First-principles data

r2SCAN+rVV10 predicts that a Pca2_1 ZrO2 (111) slab in vacuum (2 cation layers) (polar axis c, 1×2 cell, with 1 × (O²⁻ added on the positive face and O²⁻ taken off on the negative face) per 92 Å² cell, faces named by its polarization as cut) (remark: not checked against measurements; the film left that phase as it relaxed, and what it became depends on the search) has a CN_eff (cation layer 1 from the polarization's positive face) of 5.6 and a CN_eff (cation layer 2 from the polarization's positive face) of 5.6. r2SCAN+rVV10 predicts that a free-standing HfO2 slab (parent phase: monoclinic P21/c, orientation: (111), cation layers: 8) (with 4 × (O replaced by 2 F) on each face per 49 Å² cell) (remark: not checked against measurements) has a mean effective coordination number CN_eff for cation plane 1 from the top surface and its counterpart from the bottom surface of 6.3, a mean effective coordination number CN_eff for cation plane 2 from the top surface and its counterpart from the bottom surface of 6.7, a mean effective coordination number CN_eff for cation plane 3 from the top surface and its counterpart from the bottom surface of 6.7 and a mean effective coordination number CN_eff for cation plane 4 from the top surface and its counterpart from the bottom surface of 6.8. r2SCAN+rVV10 gives a free-standing (100) film of 6 cation layers cut from polar orthorhombic (Pca21) Hf0.5Zr0.5O2 (polar axis c, Hf and Zr in alternate planes, with 1 H2O taken up on each face per 26 Å² cell) (remark: not checked against measurements) a CN_eff (cation layer 1 from the polarization's positive face) of 6.2, a CN_eff (cation layer 2 from the polarization's positive face) of 6.6, a CN_eff (cation layer 3 from the polarization's positive face) of 6.7, a CN_eff (cation layer 4 from the polarization's positive face) of 6.7, a CN_eff (cation layer 5 from the polarization's positive face) of 6.6 and a CN_eff (cation layer 6 from the polarization's positive face) of 6.1.